First-principles data

Si₃C₃H₄ in Imm2, No. 44 was studied in DD-r2SCANH, where its calculated energy band gap equals 4.55 eV.

zircon-type YVO₄ was studied in PBE0, where its calculated energy band gap equals 5.36 eV. When it is measured, the band gap is 3.5 eV (host of activated phosphor).

The (02-21) surface of PbGe51 in R3 was studied in r2SCAN, where its E_surf equals 0.92 J m-2.

La₁₆Ni₇CrO₂₄F₁₆ in P1̄, No. 2 was studied in r2SCAN+U, where its formation enthalpy equals -3.39 eV atom⁻¹.

Ni₈GaAl in R3̄m, No. 166 was studied in r2SCAN, where its magnetic moment equals 0.33 μB per atom.

Within r2SCAN, Nb₉Ga₄C₆ in P3̄1m, No. 162 is found to have a magnetic moment of 0.00 μB per atom.

Within r2SCAN, ZnAl₂SiN₄ in Cm, No. 8 is found to have a compression modulus of 213 GPa.

Within r2SCAN, SnClF3 in I41/a is found to have a theoretical density of 3.04 g cm⁻³, an energy relative to competing phases of 43 meV atom⁻¹ and a cohesive energy of 3.67 eV atom⁻¹.

Within r2SCAN+rVV10, Sr₂PtGe in Amm2, No. 38 is found to have a volume of 28.1 Å³ per atom.

The (100) surface of Ru₂Nb₃O₁₀ in P4₂/mnm, No. 136 was studied in r2SCAN, where its E_surf equals 1.35 J m-2.

Within r2SCAN, Sc₅Co₄Ni₄Si₂ in I4₁/a, No. 88 is found to have a compression modulus of 141 GPa.

NbPtAl in P6₃/mmc, No. 194 was studied in r2SCAN, where its formation enthalpy equals -0.76 eV atom⁻¹.

MgSi16As20 in C2/m was studied in r2SCAN+rVV10, where its calculated energy band gap equals 0.42 eV.

Within r2SCAN, KBa₇Ni₉Ru₃Zn₄GeAs₁₅ in Pmm2, No. 25 is found to have a theoretical density of 6.47 g cm⁻³, an energy relative to competing phases of 26 meV atom⁻¹, a cohesive energy of 3.93 eV atom⁻¹ and a total density of states (TDOS) at EF of 0.46 per eV per atom.

Within r2SCAN, the (100) surface of AgZn2AlTe4 in Pmn21 is found to have an E_surf of 0.29 J m-2.

ErW7Ir2 in P4/mmm was studied in r2SCAN, where its shear elastic modulus equals 104 GPa and its elastic modulus equals 276 GPa.

BaAl₂As₂ in P2₁/c, No. 14 was studied in HSE06, where its calculated energy band gap equals 1.52 eV.

Within r2SCAN, the (012) surface of Ag₅MgBeAl₅Te₁₂ in P1, No. 1 is found to have an E_surf of 0.38 J m-2.

Within r2SCAN, over all directions, SrNdGaO₄ in Cmcm, No. 63 is found to have an average electron effective mass of 0.52 mₑ.

Within r2SCAN, CsCl-type ZrIr is found to have a magnetic moment of 0.00 μB per atom.

Within HSE06, Sc₉Ti₃N₁₃ in R3, No. 146 is found to have a calculated energy band gap of 1.45 eV.

Ti₂BiN in Cmcm, No. 63 was studied in a learned potential, on a structure that the potential relaxed and DFT didn't, where its mean atomic volume of the structure optimised with a machine-learned potential and not with DFT equals 17.12 Å³ per atom, its MLIP formation energy (MLIP-relaxed structure, no DFT relaxation) equals -1.013 eV atom⁻¹ and its ΔE_MLIP vs. competing phases (MLIP-relaxed, not DFT-relaxed) equals 28 meV atom⁻¹.

Within r2SCAN+rVV10, NaLiMgGeSe₄ in I4̄, No. 82 is found to have a calculated energy band gap of 2.38 eV.

Li₂MoTe₂ in R3̄c, No. 167 was studied in r2SCAN+rVV10, where its formation enthalpy equals -0.71 eV atom⁻¹.